Calculated properties

compound  case  method  remark  result
the aqueous reaction SiH(CH3)2(OSiH3) + H3PO4 → P(O)(OH)2(OSiH(CH3)2) + SiH3(OH)  undissociated molecules at 1 mol/L in pure water, no explicit solvent  ωB97M-V/C-PCM//B3LYP-D4  checked against only a few measurements  G(products) − G(reactants) at 25 °C 5.6 kJ mol⁻¹
transformation of H3PO4 + GeF2(OH)(OSiH3) into P(O)(OH)2(OGeF2(OH)) + SiH3(OH) with H2O as the solvent  purely implicit solvation in pure water, undissociated molecules at 1 M  PBE0-D3(BJ)/SMD//B3LYP-D4  checked against only a few measurements  G(products) − G(reactants) at 25 °C 15.1 kJ mol⁻¹
the aqueous reaction H2O2 + Ge(OH)3(NHGeF3) → GeF3(OOH) + Ge(OH)3(NH2)  undissociated molecules at 1 mol/L in pure water, no explicit solvent  r2SCAN-D4/SMD//B3LYP-D4  checked against only a few measurements  G(products) − G(reactants) at 25 °C 22.7 kJ mol⁻¹
NH2OH + SiH(OH)2(SiH3) → Si(OH)2(ONH2)(SiH3) + H2 (in water)  purely implicit solvation in pure water, undissociated molecules at 1 M  PBE0-D3(BJ)/SMD//B3LYP-D4  checked against only a few measurements  G(products) − G(reactants) at 25 °C -70.9 kJ mol⁻¹
aqueous reaction S(O)2(OH)(OOH) + H16Si10 (SMILES [SiH2]1[SiH]2[SiH2][SiH]3[SiH2][SiH]1[SiH2][SiH]([SiH2]2)[SiH2]3) → H2SO4 + H16OSi10 (SMILES O[Si]12[SiH2][SiH]3[SiH2][SiH]([SiH2][SiH]([SiH2]3)[SiH2]1)[SiH2]2)  purely implicit solvation in pure water, undissociated molecules at 1 M  r2SCAN-D4/SMD//B3LYP-D4  checked against only a few measurements  G(products) − G(reactants) at 25 °C -406.3 kJ mol⁻¹
aqueous-phase reaction between HCl and ZrF3(OSi(OH)3) producing Si(OH)4 and ZrF3Cl  purely implicit solvation in pure water, undissociated molecules at 1 M  ωB97M-V/SMD//B3LYP-D4  checked against only a few measurements  G(products) − G(reactants) at 25 °C -9.7 kJ mol⁻¹; Δ_rE (electronic) -3.4 kJ mol⁻¹
HF + SiF3(SbH2) → SiF4 + SbH3 (in water)  purely implicit solvation in pure water, undissociated molecules at 1 M  LC-ωPBE-D3(BJ)/SMD//B3LYP-D4  checked against only a few measurements; the continuum hydrates HF too weakly  G(products) − G(reactants) at 25 °C -86.8 kJ mol⁻¹
HF + Zn(OH)(SH)(H2O)2 → H2S + ZnF(OH)(H2O)2 (in water)  purely implicit solvation in pure water, undissociated molecules at 1 M  r2SCAN-D4/SMD//B3LYP-D4  checked against only a few measurements; the continuum hydrates HF too weakly  G(products) − G(reactants) at 25 °C -3.8 kJ mol⁻¹
aqueous reaction HF + Si(OH)3(Si(OH)3) → SiH(OH)3 + SiF(OH)3  purely implicit solvation in pure water, undissociated molecules at 1 M  r2SCAN-D4/SMD//B3LYP-D4  checked against only a few measurements; the continuum hydrates HF too weakly  G(products) − G(reactants) at 25 °C -174.2 kJ mol⁻¹
the aqueous reaction HCl + Al(OH)2(NHAlF(OH)(H2O))(H2O) → Al(OH)2(NH2)(H2O) + AlFCl(OH)(H2O)  undissociated molecules at 1 mol/L in pure water, no explicit solvent  LC-ωPBE-D3(BJ)/SMD//B3LYP-D4  checked against only a few measurements  G(products) − G(reactants) at 25 °C -64.7 kJ mol⁻¹
the aqueous reaction CH3C(O)OOH + Si(OH)3(SbH2) → CH3COOH + Si(OH)3(OSbH2)  undissociated molecules at 1 mol/L in pure water, no explicit solvent  PBE0-D3(BJ)/SMD//B3LYP-D4  checked against only a few measurements  G(products) − G(reactants) at 25 °C -413.6 kJ mol⁻¹
HBr + AlCl2(NH2)(H2O) → NH3 + AlBrCl2(H2O) (in water)  purely implicit solvation in pure water, undissociated molecules at 1 M  r2SCAN-D4/SMD//B3LYP-D4  checked against only a few measurements  G(products) − G(reactants) at 25 °C 10.8 kJ mol⁻¹
CH3C(O)OOH + GeF(OH)(SiH3)2 → CH3COOH + GeF(OH)(SiH3)(OSiH3) (in water)  purely implicit solvation in pure water, undissociated molecules at 1 M  r2SCAN-D4/SMD//B3LYP-D4  checked against only a few measurements  G(products) − G(reactants) at 25 °C -440.7 kJ mol⁻¹
the aqueous reaction H2O2 + In(OH)2(NHInF2(H2O))(H2O) → InF2(OOH)(H2O) + In(OH)2(NH2)(H2O)  undissociated molecules at 1 mol/L in pure water, no explicit solvent  ωB97M-V/SMD//B3LYP-D4  checked against only a few measurements  G(products) − G(reactants) at 25 °C 24.3 kJ mol⁻¹; Δ_rE (electronic) 40.4 kJ mol⁻¹
aqueous-phase reaction of Al(OH)2(NHAlCl2(H2O))(H2O) with HF to give Al(OH)2(NH2)(H2O) and AlFCl2(H2O)  purely implicit solvation in pure water, undissociated molecules at 1 M  LC-ωPBE-D3(BJ)/SMD//B3LYP-D4  checked against only a few measurements; the continuum hydrates HF too weakly  G(products) − G(reactants) at 25 °C -73.9 kJ mol⁻¹
the aqueous reaction H2O2 + TiF3(OSi(OH)3) → TiF3(OOH) + Si(OH)4  undissociated molecules at 1 mol/L in pure water, no explicit solvent  PBE0-D3(BJ)/SMD//B3LYP-D4  checked against only a few measurements  G(products) − G(reactants) at 25 °C 2.3 kJ mol⁻¹
SiF3(PH2) + H2O → SiF3(OH) + PH3 (in water)  purely implicit solvation in pure water, undissociated molecules at 1 M  PBE0-D3(BJ)/SMD//B3LYP-D4  checked against only a few measurements  G(products) − G(reactants) at 25 °C -78.9 kJ mol⁻¹
SiH2(CH3)2 + HF → SiHF(CH3)2 + H2 (in water)  purely implicit solvation in pure water, undissociated molecules at 1 M  ωB97M-V/SMD//B3LYP-D4  checked against only a few measurements; the continuum hydrates HF too weakly  G(products) − G(reactants) at 25 °C -113.7 kJ mol⁻¹; Δ_rE (electronic) -109.2 kJ mol⁻¹
H2O + Si(OH)3(SiH2PH2) → Si(OH)4 + SiH3(PH2) (in water)  purely implicit solvation in pure water, undissociated molecules at 1 M  ωB97M-V/SMD//B3LYP-D4  checked against only a few measurements  G(products) − G(reactants) at 25 °C -127.7 kJ mol⁻¹; Δ_rE (electronic) -109.8 kJ mol⁻¹
the aqueous reaction SiF2(NH2)(NHSiH3) + H2O2 → SiH3(NH2) + SiF2(NH2)(OOH)  undissociated molecules at 1 mol/L in pure water, no explicit solvent  DLPNO-CCSD(T)/CBS//B3LYP-D4 plus ωB97M-V/SMD solvation  checked against only a few measurements  G(products) − G(reactants) at 25 °C -3.1 kJ mol⁻¹
aqueous-phase reaction of Ga(OH)2(OGaCl2(H2O))(H2O) with H2O2 to give GaCl2(OOH)(H2O) and Ga(OH)3(H2O)  purely implicit solvation in pure water, undissociated molecules at 1 M  r2SCAN-D4/SMD//B3LYP-D4  checked against only a few measurements  G(products) − G(reactants) at 25 °C 54.6 kJ mol⁻¹
the aqueous reaction H2O + [SiF3(BH3)]⁻ → SiF3(OH) + [BH4]⁻  undissociated molecules at 1 mol/L in pure water, no explicit solvent  LC-ωPBE-D3(BJ)/SMD//B3LYP-D4  checked against only a few measurements  G(products) − G(reactants) at 25 °C -42.0 kJ mol⁻¹
H2O + Si(OH)(GeH3)2(SiH3) → Si(OH)2(GeH3)(SiH3) + GeH4 (in water)  purely implicit solvation in pure water, undissociated molecules at 1 M  DLPNO-CCSD(T)/CBS//B3LYP-D4 plus ωB97M-V/SMD solvation  checked against only a few measurements  G(products) − G(reactants) at 25 °C -79.4 kJ mol⁻¹
SiF2(OH)(CH3) + H2O2 → SiF2(OH)(OCH3) + H2O (in water)  purely implicit solvation in pure water, undissociated molecules at 1 M  r2SCAN-D4/SMD//B3LYP-D4  checked against only a few measurements  G(products) − G(reactants) at 25 °C -312.2 kJ mol⁻¹